DFT results

## PbPaCl₆ (C2/m)
HSE06 results
calculated direct gap Eg^dir: 3.09 eV

## LaTi2Ga4 (I4/mmm)
r2SCAN results
bulk modulus: 92 GPa

## Ca3InSn3 (C2/m)
r2SCAN results
plasma energy ħω_p: 2.03 eV
square root of the mean-square Fermi velocity: 3.39 ×10⁵ m/s
bulk resistivity × electron mean free path: 43.1 ×10⁻¹⁶ Ω m²
lowest plasma frequency ωp: 1.62 eV
Drude plasma energy (maximum over directions): 2.24 eV
resistivity–mean free path product along the best axis: 36.4 ×10⁻¹⁶ Ω m²

## RbTl₂CrCl₆ (P2₁/c)
r2SCAN+U+rVV10 results
net magnetization: 0.30 Bohr magnetons per atom